Simulation summary

According to harmonic transition-state theory on rev-vdW-DF2, Ir(CH2CHCH2)(CO)2* dissociation into Ir(CO)2* and CH2CHCH2* on the Al/Ir-terminated IrAl(110) surface (remark: this method missed its lab check on barriers) has a log10 of the forward rate constant in s⁻¹ (200 °C) of 4.3, a log10 of the forward rate constant in s⁻¹ (300 °C) of 5.9, a log10 of the forward rate constant in s⁻¹ (400 °C) of 7.1 and a log10 of the backward rate constant in s⁻¹ (300 °C, per site at unit coverages) of 4.1.
At the harmonic transition-state theory on RPBE//rev-vdW-DF2 level, SiHOC(CH3)(CHC(CH3)(O))* → SiH* + acac* on Ru(0001) (acac: acetylacetonate) shows a log10 of the forward rate constant in s⁻¹ (200 °C) of 9.2, a log10 of the forward rate constant in s⁻¹ (300 °C) of 10.0, a log10 of the forward rate constant in s⁻¹ (400 °C) of 10.5 and a log10 of the backward rate constant in s⁻¹ (300 °C, per site at unit coverages) of 9.0.
According to harmonic transition-state theory on optB88-vdW//rev-vdW-DF2, the cleavage of adsorbed Si2H6 into 2 surface-bound SiH3 fragments on the silicon-terminated (011) surface of PtSi (unit cell with b < a < c) (remark: the same calculation in rev-vdW-DF2 missed its lab check on barriers) has a log10 of the forward rate constant in s⁻¹ (200 °C) of 5.4, a log10 of the forward rate constant in s⁻¹ (300 °C) of 6.5, a log10 of the forward rate constant in s⁻¹ (400 °C) of 7.4, a log10 of the backward rate constant in s⁻¹ (300 °C, per site at unit coverages) of -5.8 and a log10 of the reaction probability per collision from the gas (300 °C) of -4.7.
According to harmonic transition-state theory on RPBE//rev-vdW-DF2, the reaction Rh(hfac)(CO)* → Rh(hfac)* + CO* on Rh(211) (hfac: hexafluoroacetylacetonate) has a log10 of the forward rate constant in s⁻¹ (200 °C) of 11.9, a log10 of the forward rate constant in s⁻¹ (300 °C) of 12.1, a log10 of the forward rate constant in s⁻¹ (400 °C) of 12.2 and a log10 of the backward rate constant in s⁻¹ (300 °C, per site at unit coverages) of 11.5.
At the harmonic transition-state theory on optB88-vdW//rev-vdW-DF2 level, CH3CH2CH2C* → CH3CH2CHC* + H* on Al/Ni-terminated NiAl(110) (remark: the same calculation in rev-vdW-DF2 missed its lab check on barriers) shows a log10 of the forward rate constant in s⁻¹ (200 °C) of 5.7, a log10 of the forward rate constant in s⁻¹ (300 °C) of 7.0, a log10 of the forward rate constant in s⁻¹ (400 °C) of 8.0 and a log10 of the backward rate constant in s⁻¹ (300 °C, per site at unit coverages) of 7.6.
At the harmonic transition-state theory on rev-vdW-DF2 level, the reaction CCHCCHO* → CCHO* + CHC* on Mo(321) (remark: this method missed its lab check on barriers) shows a log10 of the forward rate constant in s⁻¹ (200 °C) of 8.4, a log10 of the forward rate constant in s⁻¹ (300 °C) of 9.3, a log10 of the forward rate constant in s⁻¹ (400 °C) of 9.9 and a log10 of the backward rate constant in s⁻¹ (300 °C, per site at unit coverages) of 2.3.
According to harmonic transition-state theory on rev-vdW-DF2, F loss from SiF2* to give SiF* and F* on the Si-terminated (111) facet of C54-type TiSi2 already carrying 17.6 Si adatoms per nm² (A = 1.36 nm²) (remark: this method missed its lab check on clean surfaces' barriers; the surface itself rearranges; the layer rearranges into a lower form than its reference; the layer has a lower arrangement that the search missed; the barrier may be far too high, as the path may not begin at the reactant's lowest pose; the search may have missed a lower arrangement of the layer) has a log10 of the forward rate constant in s⁻¹ (200 °C) of -3.6, a log10 of the forward rate constant in s⁻¹ (300 °C) of -0.7, a log10 of the forward rate constant in s⁻¹ (400 °C) of 1.3 and a log10 of the backward rate constant in s⁻¹ (300 °C, per site at unit coverages) of 1.8.
According to harmonic transition-state theory on optB88-vdW//rev-vdW-DF2, CH3C(CH2)2NH2* dissociation to CH3C(CH)(CH2)NH2* and H* on the Mo/N termination of β-Mo2N(001) (remark: the same calculation in rev-vdW-DF2 missed its lab check on barriers) has a log10 of the forward rate constant in s⁻¹ (200 °C) of 6.8, a log10 of the forward rate constant in s⁻¹ (300 °C) of 7.9, a log10 of the forward rate constant in s⁻¹ (400 °C) of 8.7 and a log10 of the backward rate constant in s⁻¹ (300 °C, per site at unit coverages) of 7.3.
According to harmonic transition-state theory on RPBE//rev-vdW-DF2, the reaction chain-C6* → 2 CCC* on Si-terminated TaSi2(10-12) (chain-C6: a chain of bare carbon atoms) (remark: the surface itself rearranges; a much lower path may exist) has a log10 of the forward rate constant in s⁻¹ (200 °C) of -1.5, a log10 of the forward rate constant in s⁻¹ (300 °C) of 1.3, a log10 of the forward rate constant in s⁻¹ (400 °C) of 3.3 and a log10 of the backward rate constant in s⁻¹ (300 °C, per site at unit coverages) of -2.3.
At the harmonic transition-state theory on RPBE//rev-vdW-DF2 level, ligand loss from Al(N(CH3)2)2F* to give Al(N(CH3)2)F* and N(CH3)2* on aluminum/rhodium-terminated RhAl(110) shows a log10 of the forward rate constant in s⁻¹ (200 °C) of 6.4, a log10 of the forward rate constant in s⁻¹ (300 °C) of 7.7, a log10 of the forward rate constant in s⁻¹ (400 °C) of 8.5, a log10 of the backward rate constant in s⁻¹ (300 °C, per site at unit coverages) of 8.8 and a log10 of the reaction probability per collision from the gas (300 °C) of -2.1.
At the harmonic transition-state theory on optB88-vdW//rev-vdW-DF2 level, CH2CHC* dissociation into CH2* and CHC* on the Co/Si-terminated CoSi(100) surface (remark: the same calculation in rev-vdW-DF2 missed its lab check on barriers) shows a log10 of the forward rate constant in s⁻¹ (200 °C) of -2.4, a log10 of the forward rate constant in s⁻¹ (300 °C) of 0.3, a log10 of the forward rate constant in s⁻¹ (400 °C) of 2.2 and a log10 of the backward rate constant in s⁻¹ (300 °C, per site at unit coverages) of 6.0.
At the harmonic transition-state theory on r²SCAN+rVV10//rev-vdW-DF2 level, the elementary step CH3CH(CH3)NC(CH2)NCH(CH3)CH3* + * → CH3CH(CH3)NCCH2* + CH3CH(CH3)N* on Si-terminated NiSi2(111) (remark: the same calculation in rev-vdW-DF2 missed its lab check on barriers) shows a log10 of the forward rate constant in s⁻¹ (200 °C) of 2.7, a log10 of the forward rate constant in s⁻¹ (300 °C) of 4.6, a log10 of the forward rate constant in s⁻¹ (400 °C) of 6.0 and a log10 of the backward rate constant in s⁻¹ (300 °C, per site at unit coverages) of 10.6.
According to harmonic transition-state theory on RPBE//rev-vdW-DF2, the reaction AlBr2* → AlBr* + Br* on Al-terminated Al3Ti(110) has a log10 of the forward rate constant in s⁻¹ (200 °C) of 9.4, a log10 of the forward rate constant in s⁻¹ (300 °C) of 10.0, a log10 of the forward rate constant in s⁻¹ (400 °C) of 10.4 and a log10 of the backward rate constant in s⁻¹ (300 °C, per site at unit coverages) of 11.8.
At the harmonic transition-state theory on RPBE//rev-vdW-DF2 level, the reaction cyclo[CCHCHCHCH]* → cyclo[CCCHCHCH]* + H* on Ni/Si-terminated NiSi(111) precovered with 13.0 Si per nm² (1.16 nm² cell) shows a log10 of the forward rate constant in s⁻¹ (200 °C) of 1.8, a log10 of the forward rate constant in s⁻¹ (300 °C) of 3.8, a log10 of the forward rate constant in s⁻¹ (400 °C) of 5.2 and a log10 of the backward rate constant in s⁻¹ (300 °C, per site at unit coverages) of -0.4.
At the harmonic transition-state theory on RPBE//rev-vdW-DF2 level, the surface reaction Al(N(CH3)2)F(ads) → AlF(ads) + N(CH3)2(ads) on aluminum-terminated Al3Ta(110) shows a log10 of the forward rate constant in s⁻¹ (200 °C) of 1.9, a log10 of the forward rate constant in s⁻¹ (300 °C) of 3.8, a log10 of the forward rate constant in s⁻¹ (400 °C) of 5.2 and a log10 of the backward rate constant in s⁻¹ (300 °C, per site at unit coverages) of 7.4.
According to harmonic transition-state theory on r²SCAN+rVV10//rev-vdW-DF2, the reaction Si(CH3)2(CHCH2)* → Si(CH3)(CHCH2)* + CH3* on Al-terminated θ-CuAl2(001) (remark: the same calculation in rev-vdW-DF2 missed its lab check on barriers) has a log10 of the forward rate constant in s⁻¹ (200 °C) of 0.1, a log10 of the forward rate constant in s⁻¹ (300 °C) of 2.3, a log10 of the forward rate constant in s⁻¹ (400 °C) of 3.9 and a log10 of the backward rate constant in s⁻¹ (300 °C, per site at unit coverages) of 2.6.
According to harmonic transition-state theory on rev-vdW-DF2, the reaction Ir(CH3C(O)CC(CH3)O)(acac)2* → Ir(acac)2* + CH3C(O)CC(CH3)O* on Ir(111) (acac: acetylacetonate) (remark: this method missed its lab check on barriers) has a log10 of the forward rate constant in s⁻¹ (200 °C) of 6.4, a log10 of the forward rate constant in s⁻¹ (300 °C) of 7.6, a log10 of the forward rate constant in s⁻¹ (400 °C) of 8.5 and a log10 of the backward rate constant in s⁻¹ (300 °C, per site at unit coverages) of 2.4.
According to harmonic transition-state theory on RPBE//rev-vdW-DF2, the reaction Al(C2H5)2(Cp)* → Al(C2H5)(Cp)* + C2H5* on Al-terminated RuAl(100) has a log10 of the forward rate constant in s⁻¹ (200 °C) of 3.8, a log10 of the forward rate constant in s⁻¹ (300 °C) of 5.4, a log10 of the forward rate constant in s⁻¹ (400 °C) of 6.5, a log10 of the backward rate constant in s⁻¹ (300 °C, per site at unit coverages) of 4.5 and a log10 of the reaction probability per collision from the gas (300 °C) of -12.7.
At the harmonic transition-state theory on optB88-vdW//rev-vdW-DF2 level, WOCl2* → WCl2* + O* on the Si-terminated tetragonal WSi2(112) surface (remark: the same calculation in rev-vdW-DF2 missed its lab check on barriers) shows a log10 of the forward rate constant in s⁻¹ (200 °C) of 6.4, a log10 of the forward rate constant in s⁻¹ (300 °C) of 7.5 and a log10 of the forward rate constant in s⁻¹ (400 °C) of 8.3.
At the harmonic transition-state theory on rev-vdW-DF2 level, the reaction Al(CH3CH(CH2)CH3)* + H* → Al* + CH3CH(CH3)CH3* on Al-terminated γ-TiAl(110) (remark: this method missed its lab check on barriers) shows a log10 of the forward rate constant in s⁻¹ (200 °C, per site at unit coverages) of -10.0, a log10 of the forward rate constant in s⁻¹ (300 °C, per site at unit coverages) of -6.0, a log10 of the forward rate constant in s⁻¹ (400 °C, per site at unit coverages) of -3.1 and a log10 of the backward rate constant in s⁻¹ (300 °C, per site at unit coverages) of 1.0.
According to harmonic transition-state theory on RPBE//rev-vdW-DF2, the elementary step CHC(CF)O* + * → CHC(C)O* + F* on Cu(111) has a log10 of the forward rate constant in s⁻¹ (200 °C) of 3.2, a log10 of the forward rate constant in s⁻¹ (300 °C) of 4.9, a log10 of the forward rate constant in s⁻¹ (400 °C) of 6.2 and a log10 of the backward rate constant in s⁻¹ (300 °C, per site at unit coverages) of 6.2.
According to harmonic transition-state theory on RPBE//rev-vdW-DF2, the reaction SiN(CH3)2* → N(CH3)2* + Si* on Ru/Si-terminated CsCl-type RuSi(110) has a log10 of the forward rate constant in s⁻¹ (200 °C) of -4.0, a log10 of the forward rate constant in s⁻¹ (300 °C) of -1.2, a log10 of the forward rate constant in s⁻¹ (400 °C) of 0.8 and a log10 of the backward rate constant in s⁻¹ (300 °C, per site at unit coverages) of 13.0.
According to harmonic transition-state theory on optB88-vdW//rev-vdW-DF2, the reaction MoF4* → MoF3* + F* on Si-terminated Mo5Si3(110) (remark: the same calculation in rev-vdW-DF2 missed its lab check on barriers; the saddle is mainly another motion than the bond's breaking; further bonds break past the saddle) has a log10 of the forward rate constant in s⁻¹ (200 °C) of 9.8, a log10 of the forward rate constant in s⁻¹ (300 °C) of 10.2, a log10 of the forward rate constant in s⁻¹ (400 °C) of 10.6 and a log10 of the backward rate constant in s⁻¹ (300 °C, per site at unit coverages) of 4.1.
According to harmonic transition-state theory on optB88-vdW//rev-vdW-DF2, the reaction Ti(CH3NCH2)(N(CH3)2)3* → Ti(N(CH3)2)3* + CH3NCH2* on Si-terminated TiSi(210) (axes b < c < a) (remark: the same calculation in rev-vdW-DF2 missed its lab check on barriers; the barrier may be too low, as DFT didn't follow the whole path) has a log10 of the forward rate constant in s⁻¹ (200 °C) of 8.8, a log10 of the forward rate constant in s⁻¹ (300 °C) of 9.8, a log10 of the forward rate constant in s⁻¹ (400 °C) of 10.5 and a log10 of the backward rate constant in s⁻¹ (300 °C, per site at unit coverages) of 2.0.